First-principles data

Calculations on pentlandite Co9S8 with DFT (r2SCAN) (remark: the magnetic order is undecided) yield a largest site-resolved magnetic moment of 0.29 μB, a μ_0M_s of 0.00 T, a magnitude of the spin polarisation P at the Fermi energy of 0.00 % and an energetic preference for ferromagnetism over the lowest-lying alternative ordering of -0.4 meV per magnetic atom. With DFT (r2SCAN), we obtain for the (311) surface of rock-salt InP in Fm-3m (remark: perhaps lowered by a distortion) a γ_surf of 0.51 J/m^2. When InP (F-43m) is measured, the surface energy is 0.86 J/m² ((110) face, fracture surface energy). With DFT (r2SCAN), we obtain for Tm3O4F in C2/m a mean atomic volume of 12.7 Å³/atom. With hybrid DFT (HSE06), we obtain for trigonal Ga2GeSe in P-3m1 a mean atomic volume of 25.0 Å³/atom.